Calculated properties

Q: What does r²SCAN+rVV10 give for Te on Sb's site in Al4Sb3As (space group P-43m) (an ordered alloy)?
A: The Bader charge of the Te atom in charge state +1 is -1.45 e.